Computed values

Task: estimate the r²SCAN result for the 193Ir Mössbauer spectrum of Ir2PdAl3 (space group P4/mmm).
Answer: isomer shift against Ir metal (Ir) -0.27 mm/s

Task: estimate the r²SCAN result for the 193Ir Mössbauer spectrum of CrMnIrSi (space group F-43m).
Answer: isomer shift against Ir metal (Ir) 0.09 mm/s and quadrupole splitting (Ir) 0.00 mm/s

Task: estimate the r2SCAN+rVV10 result for the 193Ir Mössbauer spectrum of rubidium sodium iridium chloride RbNaIrCl6 (space group No. 149).
Answer: isomer shift against Ir metal (Ir) -1.09 mm/s

Task: estimate the r²SCAN result for the 193Ir Mössbauer spectrum of Na-Ir-In compound NaIrIn3 (space group No. 65).
Answer: isomer shift against Ir metal (Ir) -0.54 mm/s

Task: estimate the r²SCAN result for the 193Ir Mössbauer spectrum of CoRh2Ir (space group Pmmm).
Answer: isomer shift against Ir metal (Ir) 0.72 mm/s

Q: What does r²SCAN give for the 193Ir Mössbauer spectrum of Ca2IrGe2 (space group P4/mbm)?
A: The isomer shift against Ir metal (Ir) is -0.24 mm/s.

Task: estimate the r²SCAN result for the 193Ir Mössbauer spectrum of CoRhIr (space group P3m1).
Answer: isomer shift against Ir metal (Ir) 0.60 mm/s

Q: What does r²SCAN give for the 193Ir Mössbauer spectrum of Y3Ir2Pd (space group Cmmm)?
A: The isomer shift against Ir metal (Ir) is 1.63 mm/s.

Task: estimate the r²SCAN result for the 193Ir Mössbauer spectrum of Ni-Ir compound NiIr2 (space group No. 139).
Answer: isomer shift against Ir metal (Ir) 0.37 mm/s

Q: What does r²SCAN give for the 193Ir Mössbauer spectrum of Ca-Ir-Ga compound Ca2IrGa3 (space group No. 166)?
A: The isomer shift against Ir metal (Ir) is -0.25 mm/s.

Task: estimate the r²SCAN result for the 193Ir Mössbauer spectrum of magnesium ruthenium iridium silicide Mg4RuIrSi2 (space group No. 187).
Answer: isomer shift against Ir metal (Ir) 0.81 mm/s

Task: estimate the r²SCAN result for the 193Ir Mössbauer spectrum of Ca-Ir-Pt-Ga compound CaIrPtGa2 (space group No. 129).
Answer: isomer shift against Ir metal (Ir) 1.14 mm/s

Q: What does r²SCAN give for the 193Ir Mössbauer spectrum of Zr-Ir-Sn compound ZrIrSn (space group No. 216)?
A: The isomer shift against Ir metal (Ir) is 1.02 mm/s and the quadrupole splitting (Ir) is 0.00 mm/s.

Task: estimate the r²SCAN result for the 193Ir Mössbauer spectrum of calcium lanthanum iridium germanide CaLaIrGe2 (space group No. 12).
Answer: isomer shift against Ir metal (Ir) 0.60 mm/s

Q: What does r2SCAN+rVV10 give for the 193Ir Mössbauer spectrum of strontium iridium bismuth nitride Sr2IrBiN (space group No. 123)?
A: The isomer shift against Ir metal (Ir) is 1.85 mm/s.

Task: estimate the r²SCAN result for the 193Ir Mössbauer spectrum of barium magnesium iridium oxide BaMgIrO6 (space group No. 149).
Answer: isomer shift against Ir metal (Ir) 2.43 mm/s